Simulation summary

Within PET-MAD-S 1.6 (machine-learned potential), the (100) surface of Nb5Bi in Cmmm (9.2 Å film) is found to have an E_surf of 1.84 J/m2.

The (001) surface of PdAu2Al6 in Immm (19.0 Å film) was studied in HSE06 (remark: doubtful: it includes the strain energy of another functional's geometry), where its E_surf equals 1.30 J/m2.

A (100) slab of CaPtCuGa2 in I-4m2, No. 119 (6.2 Å thick) was studied in r2SCAN, where its E_surf equals 1.06 J/m2.

Within MACE-MPA-0 (machine-learned potential), the (101) surface of Y5RuAg4 in P4/mmm (10.3 Å film) is found to have an E_surf of 1.08 J/m2.

A (001) slab of BiF3 in Cmcm, No. 63 (10.9 Å thick) was studied in HSE06, where its E_surf equals 0.27 J/m2.

A (11-20) slab of kotulskite (PdTe) in P6_3/mmc, No. 194 (12.5 Å thick) was studied in HSE06 (remark: doubtful: it includes the strain energy of another functional's geometry), where its E_surf equals 0.44 J/m2.

Within r2SCAN, a (110) slab of GaAlSb2 in I-42d, No. 122 (8.7 Å thick) is found to have an E_surf of 0.60 J/m2.

Within HSE06, the (001) surface of Ta4In in I4/m (3.5 Å film) (remark: doubtful: it includes the strain energy of another functional's geometry) is found to have an E_surf of 2.32 J/m2.

Within r2SCAN, a (001) slab of Ti3TaMo8 in Immm, No. 71 (9.5 Å thick) is found to have an E_surf of 3.77 J/m2.

A (110) slab of Li2CaI4 in C2/m, No. 12 (4.3 Å thick) was studied in HSE06, where its E_surf equals 0.16 J/m2.

Within HSE06, a (11-20) slab of ScInN2 in P3m1, No. 156 (7.1 Å thick) is found to have an E_surf of 1.55 J/m2.

A (11-20) slab of Co2NiAl4 in R3m, No. 160 (5.4 Å thick) was studied in PBEsol, where its E_surf equals 1.87 J/m2.